A Ga dangling bond (backed by three N) (charge -1; 0.2 Å into the Al0.25Ga0.75N from the interface at the metal face (0001) of Al0.25Ga0.75N; nearest its centre are Ga at 0.0 Å, N at 2.2 Å and N at 2.2 Å) in a stack of SiO2 on polar Al0.25Ga0.75N surfaces was studied in PBEsol on HSE06 geometries (remark: atoms' shifts narrowly missed their lab check; one small model of the interface), where its mean initial-state Ga 2p core-level shift (CLS) in binding energy due to the defect for 2 atoms at 3.2 Å from its centre equals -0.56 eV, its defect-induced Ga 2p core-level binding energy shift (initial-state approximation, mean of 2 atoms at 3.3 Å from the defect centre, lower-valued of 2 groups there) equals -0.54 eV, its defect-induced Ga 2p XPS binding energy shift in the initial-state approximation for the one atom of the higher-valued of 2 types located 3.3 Å from the center of the defect equals -0.48 eV, its change in initial-state O 1s binding energy caused by the defect at one atom 3.3 Å from its centre equals -0.33 eV, its change in initial-state Si 2p binding energy caused by the defect at one atom 3.3 Å from its centre equals -0.36 eV and its mean initial-state O 1s core-level shift (CLS) in binding energy due to the defect for 2 atoms at 3.4 Å from its centre equals -0.42 eV.